Simulation summary

[rev-vdW-DF2//r²SCAN+rVV10] non-crystalline Al2O3 with 7.2 F atoms per square nanometre, reaction Al* + 3 F* + 2 HBr(g) → Al vacancy + AlFBr2(g) + 2 HF(g) at a top Al atom (originally bonded to 2 O and 2 F), 1.11 nm² cell (remark: r2SCAN+rVV10 missed its lab check on which materials etch; one patch of a glass that a learned potential made; the surface is metastable, as it has a lower form): overall reaction energy per atom removed = 3.25 eV
[HSE06 on r²SCAN geometries] amorphous In-Ga-O with In:Ga = 2:1, H atom (of a hydroxyl; nearest O at 0.979 and 2.02 Å; its O has Ga at 1.83 Å (which has 4 O), In at 2.16 Å (6 O)) at interstitial H (charge -1; as a hydroxyl; nearest metals Ga at 2.3 Å, In at 2.6 Å, Ga at 2.7 Å, In at 3.0 Å and Ga at 3.5 Å) (remark: such values missed their lab check, which had only other elements; a learned potential made the glass; it may ionize in a larger cell; metals trap two of the electrons, and in HSE06 such forms are almost never as stable as charge +1; includes a lasting rearrangement of the glass): ²H quadrupole coupling constant C_Q = 0.254 MHz, quadrupole asymmetry parameter η = 0.06
[r²SCAN-D4//PBE0-D3(BJ)] gas-phase reaction Zn(NiPr2)2 → ZnH(NiPr2) + iPrN=CMe2 (remark: not checked against measurements): ΔH_298K for the reaction = 87.3 kJ/mol
[r²SCAN] amorphous In-Ga oxide (In:Ga = 1:1), O atom (bonded to 3 In and 1 Ga; 3.08 Å from the defect) at an O vacancy (charge 0; the missing O was bonded to 3 In; nearest metals In at 1.8 Å, In at 2.0 Å, In at 2.0 Å, Ga at 3.2 Å and In at 3.6 Å) (remark: such values missed their lab check; a learned potential made the glass; the sign means little, as η is near 1): C_Q (e²qQ/h) of ¹⁷O = -1.54 MHz, quadrupole asymmetry parameter η = 0.95
[r²SCAN ΔSCF on r²SCAN+rVV10 geometries] gaseous tetraisopropoxozirconium (Zr(OiPr)4), Zr atom (bonded to 4 O), isolated molecule (remark: its lab check passed, but lacked some of these elements; less sure for a transition metal in a compound): Zr 3d5/2 BE shift from Zr with 4 bonded Cl neighbors in ZrCl4 vapor = -2.77 eV, initial-state component of the Zr 3d5/2 binding energy shift with respect to Zr coordinated by 4 Cl atoms in gaseous ZrCl4 = -2.86 eV, Zr 3d5/2 final-state shift (screening part only) vs. Zr bonded to 4 Cl in ZrCl4(g) = 0.09 eV
[r²SCAN] Ru substituting for Si at the Σ11 (113)[1-10] symmetric tilt grain boundary in fluorite CoSi2, substituting on the most open Si site, one solute atom per 0.94 nm² (remark: not checked against measurements; the solute relaxes over 1 Å off that site): impurity segregation energy with respect to a substitutional lattice site in bulk CoSi2 (negative if bound) = 0.14 eV
[r²SCAN-D4//ωB97X-D3(BJ)] the gas-phase reaction Hf(N(CH3)2)3Cp + cyclo[NHSiH2NHSiH2] → Hf(cyclo[NSiH2NHSiH2])(N(CH3)2)2Cp + HN(CH3)2, second reactant: a molecular model of a silazane ring of two Si; surface modeled: silicon nitride (remark: not checked against measurements; a structure keeps a stray imaginary mode): 298 K reaction enthalpy = -38.5 kJ/mol
[ωB97X-D3(BJ)] reactant complex of the gas-phase oxidative addition Ru(dmbd)(CO)2 + H2O → RuH(dmbd)(OH)(CO)2, singlet; dmbd: 2,3-dimethylbutadiene: entropy change from the isolated reactants at 298 K and 1 bar = -139.2 J/(mol K), Hirshfeld fragment charge (first reactant) = -0.17 e